Calculated properties

1. LaGdCl₃ (space group C2/m, #12): r2SCAN+rVV10 shifted to the HSE06 gap long-wavelength refractive index 2.88, electronic contribution to the dielectric constant 8.31, refractive index at 589 nm 2.32, birefringence in the long-wavelength limit 0.169, birefringence (λ = 589 nm) 0.747, direct absorption onset at α = 1 μm⁻¹ 0.92 eV
2. SrRh (space group Cmcm, #63): r²SCAN imaginary part of the interband dielectric function at 0.5 eV 14, imaginary part of the interband dielectric function at 0.75 eV 11, imaginary part of the interband dielectric function at 1 eV 13, imaginary part of the interband dielectric function at 1.25 eV 13, imaginary part of the interband dielectric function at 1.5 eV 13, imaginary part of the interband dielectric function at 2 eV 20
3. RbNa₅P₂ (space group Immm, #71): r2SCAN+rVV10 mean Bader atomic volume of rubidium 36.4 Å3, mean Bader atomic volume of sodium 13.4 Å3, mean Bader atomic volume of phosphorus 66.9 Å3
4. Ti₂VCuN (space group P4/mmm, #123): r²SCAN formation enthalpy -0.82 eV per atom
5. Ba₅Ga₆O₁₄ (space group Cmc2₁, #36): r2SCAN+SOC hole-band spin splitting 21 meV, spin-splitting parameter α of the valence band 0.12 eV Å, conduction-band spin splitting 0.00 meV
6. ScCuSi (space group Pnma): r²SCAN per-atom electron population of the occupied Sc(3d) states 1.9, normalized first moment of the occupied Sc 3d projected density of states about E_F -2.26 eV, per-atom electron population of the occupied Cu(3d) states 9.7, normalized first moment of the occupied Cu 3d projected density of states about E_F -3.80 eV, per-atom electron population of the occupied Si(3p) states 3.5, normalized first moment of the occupied Si 3p projected density of states about E_F -3.08 eV
7. Li₂AgBrCl₂ (space group Cmc2₁, #36): r²SCAN c-axis electron effective mass 0.45 m_0, electron mass parallel to the b-axis 0.47 m_0, m_e*[100] 0.51 m_0
8. Ba₅P₈ (space group C2/m, #12): r2SCAN+rVV10 ΔE_hull 89 meV/atom, atomization energy per atom 4.06 eV per atom, D_calc 4.04 g/cm^3